MgTaIrZn (F-43m), (110) surface, 13.3 Å film; HSE06; vacuum work function: 4.33 eV
rhombohedral CoIr(0001) surface (R-3m), 8.3 Å film; LDA; vacuum work function: 5.73 eV
rhombohedral GaMgNiSr (R3m), Ba(Sr) defect, 1 in 8; PBEsol; mean density of states in a window of roughly ±0.4 eV centred on EF: 0.669 states/eV per atom
ZrPd3Ge2 (Pmc21), Al substituting for Ge (next to 8 Pd and 1 Zr), 1 in 8; r2SCAN+SOC (remark: doubtful: it includes the strain energy of another functional's geometry); substitutional energy: -0.62 eV
hexagonal CuGeTi (P63mc); PET-OMAD-S (machine-learned potential); lowest zone-center optical phonon frequency (negative if imaginary): 114.0 1/cm
triclinic Au3Cu7Ga4 (P-1); HSE06; mean density of states in a window of roughly ±0.4 eV centred on EF: 0.238 states/eV per atom
orthorhombic B2GeMn5 (Fmmm), V(Ge)^0 defect, 32-atom cell; PBEsol; mean density of states in a window of roughly ±0.4 eV centred on EF: 0.901 states/eV per atom; DOS spin polarization near EF: 25.50 %; total magnetization of the cell: 29.7 μB; maximum atom-resolved spin moment: 1.730 μB
tetragonal Pd5SnTe2 (I4/mmm), two-dimensional structure, 1 layer; HISS; mean density of states in a window of roughly ±0.2 eV centred on EF: 0.322 states/eV per atom
tetragonal GaLa2Rh3Si4 (P-4m2), V(Rh)^0 defect (4-fold site), 30-atom cell, from the pure elements; PBEsol; E_form: 1.64 eV
tetragonal In5NiPd4(110) surface (P4/mmm), 4.5 Å film; LDA; vacuum work function: 4.67 eV
tetragonal GeY(001) surface (I41/amd), 16.0 Å film; PBEsol; mean density of states in a window of roughly ±0.2 eV centred on EF: 0.688 states/eV per atom
tetragonal Mg14ScY (P4/mmm), O(i)^0 defect, 64-atom cell, from the pure elements; HSE06 (remark: doubtful: it includes the strain energy of another functional's geometry); E_form: -4.40 eV
triclinic ReS4W (P-1), two-dimensional structure, 2 layers; rVV10; cleavage energy Ecl: 0.45 J/m²
tetragonal Mg2Sn2Sr (P4/nmm); PBEsol; mean density of states in a window of roughly ±0.4 eV centred on EF: 0.225 states/eV per atom
Sc3Pt2Au (P4/mmm), neutral Au-on-Sc antisite (8-fold site), 24-atom cell; r²SCAN; mean density of states in a window of roughly ±0.4 eV centred on EF: 0.521 states/eV per atom
monoclinic HgSSe2Zn2(010) surface (Cm), 6.0 Å film; HSE06; computed smallest direct gap: 2.437 eV
Sc6Ge2PTe3 (C2/m), (010) surface, 5.9 Å film; BEEF-vdW; mean density of states in a window of roughly ±0.2 eV centred on EF: 0.903 states/eV per atom
Ca2Pt2Sn (Immm); r²SCAN; a-axis length: 4.450 Å; lattice parameter b: 5.738 Å; length of lattice vector c: 8.845 Å; mass per unit volume: 8.661 g cm⁻³; average nearest-neighbour interatomic distance: 2.842 Å; smallest interatomic separation: 2.686 Å
tetragonal Al2N3Sc (I-4m2), Fe(Al) defect, 1 in 10; optB88-vdW; total magnetization of the cell: 5 μB; maximum atom-resolved spin moment: 3.590 μB
CuBSSe (I212121), Ga substituting for B, 1 in 10; DD-r2SCANH; computed largest spacing between adjacent energy levels near the Fermi level: 2.651 eV; computed occupied-unoccupied gap: 2.651 eV
Ti2FePt (P4/mmm), Zr substituting for Ti, 1 in 16; r2SCAN+SOC; substitutional energy: 0.37 eV
monoclinic Al2As2Ga5In3Sb8 (Pm); PBEsol; volume: 29.2 Å³/atom
cubic CoGeSn (F-43m), As(Ge) defect, 1 in 8; LDA; mean density of states in a window of roughly ±0.4 eV centred on EF: 0.541 states/eV per atom
monoclinic Ba2S3Y(010) surface (C2/m), 6.3 Å film; HSE06; computed band gap: 0.00 eV
monoclinic Te3TiZr (P21/m); LDA; computed band gap: 0.00 eV
orthorhombic perovskite cadmium metastannate, vanadium-for-Sn substitution, 1 in 8; N12; total magnetization of the cell: 0.926 μB; maximum atom-resolved spin moment: 0.880 μB
tetragonal Bi2CuPd9 (P4/mmm), V(Bi)^0 defect, 24-atom cell, from the pure elements; r²SCAN; E_form: 2.62 eV
triclinic PtS6SnTa (P1), vanadium-for-Ta substitution, 1 in 4; rVV10 (remark: doubtful: it relaxed to a cell whose proportions differ from the given one's by over 8%); mean density of states in a window of roughly ±0.4 eV centred on EF: 0.306 states/eV per atom; DOS spin polarization near EF: 8.73 %; total magnetization of the cell: 2.492 μB; maximum atom-resolved spin moment: 1.798 μB
tetragonal AsCsMn (P4/nmm), Mn(As)^0 defect, 24-atom cell; LDA (remark: doubtful: this method may have relaxed the cell to another structure than the given one); mean density of states in a window of roughly ±0.4 eV centred on EF: 0.718 states/eV per atom
tetragonal Br5Fr2NbSe (I4mm), V(Fr)^0 defect, 36-atom cell, from the pure elements; PBEsol; E_form: 4.38 eV
Sn3Te2S2 (P-1), Sb substituting for Te, 1 in 10; r²SCAN; substitutional energy: 0.71 eV
monoclinic GaLiSSe (Cc); B3LYP+SOC; computed band gap: 3.85 eV